First-principles data

a Ga dangling bond (backed by two As and one O) near the interface of Al2O3 on cation-terminated In0.5Ga0.5As(001), 0.3 Å into the In0.5Ga0.5As from interface 2, the lower cation-terminated (001) face of In0.5Ga0.5As against Al2O3
functional: HISS
remark: one site in one model; one charge is only metastable; its depth differs with its charge; the same calculation in HSE06 failed its lab check on Si and SiC
transition level above valence band of In0.5Ga0.5As (+1/-1): 1.29 eV
transition level above valence band of In0.5Ga0.5As (0/-1): 1.18 eV